barium platinum silicide (BaPt3Si) in P4/nmm was studied in r2SCAN+rVV10, where its mean density of states in a window of roughly ±0.2 eV centred on EF equals 0.218 states/eV per atom.
Ta2FeCu intermetallic in P4/mmm was studied in r2SCAN-L, where its mean density of states in a window of roughly ±0.2 eV centred on EF equals 0.704 states/eV per atom, its average vF equals 2.846 10⁵ m/s, its spin polarization near EF equals 39.44 % and its maximum local spin moment equals 1.433 μB.
La2Au6In intermetallic in Fm-3m (on the lattice of Sr2Au6In) was studied in r2SCAN (remark: doubtful), where its mean density of states in a window of roughly ±0.2 eV centred on EF equals 0.520 states/eV per atom.
CSiTiV in P-3m1 (-0.8% uniaxial strain along [0001]) was studied in PBEsol, where its mean density of states in a window of roughly ±0.2 eV centred on EF equals 0.419 states/eV per atom, its E_strained − E_unstrained equals 0.583 meV per atom and its σ_uniaxial (tensile > 0) equals -2.243 GPa.
Within r2SCAN, iron cobalt nitride (Fe4Co4N) in I4/mmm (+1.2% shear strain between [110] and [001]) is found to have a mean density of states in a window of roughly ±0.2 eV centred on EF of 0.479 states/eV per atom, a spin polarization near EF of -38.87 % and a maximum local spin moment of 2.845 μB.
Within r2SCAN, calcium magnesium silicide (Ca2Mg5Si3) in P4mm is found to have a mean density of states in a window of roughly ±0.2 eV centred on EF of 0.216 states/eV per atom.
Zr2VAu intermetallic in P4/mmm was studied in r2SCAN, where its mean density of states in a window of roughly ±0.2 eV centred on EF equals 1.100 states/eV per atom and its average vF equals 3.153 10⁵ m/s.
Within PBEsol, Cu5PdNi2 in I4/mmm is found to have a mean density of states in a window of roughly ±0.2 eV centred on EF of 0.713 states/eV per atom, a G_VRH of 66.15 GPa, a Hill Young's modulus EH of 177.6 GPa, an elastic constant C11 of 239.2 GPa, an elastic constant C12 of 157.9 GPa and an elastic constant C13 of 167.4 GPa.
Within PBEsol, In6Rh2Pt intermetallic in P-3m1 is found to have a mean density of states in a window of roughly ±0.2 eV centred on EF of 0.502 states/eV per atom.
AuAgIn2 in P3m1 (at 1 GPa) was studied in PBEsol, where its mean density of states in a window of roughly ±0.2 eV centred on EF equals 0.337 states/eV per atom.
Within r2SCAN-L, BaCa2Cd intermetallic in Cmcm is found to have a mean density of states in a window of roughly ±0.2 eV centred on EF of 1.199 states/eV per atom.
Mo7Ru intermetallic in Im-3m was studied in HISS, where its mean density of states in a window of roughly ±0.2 eV centred on EF equals 0.730 states/eV per atom, its G_VRH equals 130.1 GPa, its Hill Young's modulus EH equals 341.8 GPa, its elastic constant C11 equals 523.6 GPa, its elastic constant C12 equals 196.4 GPa and its elastic constant C44 equals 111.6 GPa.
lanthanum palladium arsenide (La2PdAs2) in P63/mmc (+1% biaxial strain in the (0001) plane) was studied in r2SCAN, where its mean density of states in a window of roughly ±0.2 eV centred on EF equals 0.148 states/eV per atom, its E_strained − E_unstrained equals 2.759 meV per atom and its mean in-plane stress σ∥ (positive = tensile) equals 1.853 GPa.
strontium iridium indium germanide (Sr2Ir4InGe3) in P-4m2 (on the lattice of Ca2Ir4InGe3) was studied in r2SCAN+SOC, where its mean density of states in a window of roughly ±0.2 eV centred on EF equals 0.438 states/eV per atom.
IrNiCoCu intermetallic in P3m1 was studied in r2SCAN, where its mean density of states in a window of roughly ±0.2 eV centred on EF equals 0.755 states/eV per atom, its average vF equals 3.947 10⁵ m/s, its spin polarization near EF equals -51.51 % and its maximum local spin moment equals 2.048 μB.
Within r2SCAN, STeTi in P3m1 is found to have a mean density of states in a window of roughly ±0.2 eV centred on EF of 0.382 states/eV per atom.